First-principles data

Calculations on a Pd dopant on a Mo site (Pd_Mo) in hexagonal molybdenum phosphide (MoP) (space group P6̄m2, hexagonal) (Δμi ≤ 0 and vacancy E_f ≥ 0 as the only bounds on the rich limits, no limits from other compounds) with DFT (r2SCAN) (remark: not checked against measurements) yield a heat of solution of bulk palladium at the Mo-rich limit of 1.77 eV and a heat of solution of bulk palladium at the P-rich limit of 0.35 eV.
With RPBE on r²SCAN geometries, we obtain for a Pt dopant on a Ru site (Pt_Ru) in tetragonal Al₃Ru₂ (space group I4/mmm, tetragonal) (remark: not checked against measurements) a solution energy of Pt relative to bulk Pt and bulk Ru of -0.84 eV.